TaMoS₂Te₂ [P6̄m2, no. 187] was studied in PBE+D3(BJ) (remark: doubtful), where its density of states within about 0.4 eV of the Fermi level equals 0.486 states/eV per atom.
Within DFT-PBE, Zn₃SSe₂ [P3m1, no. 156] is found to have a volume of 22.4 Å³ per atom.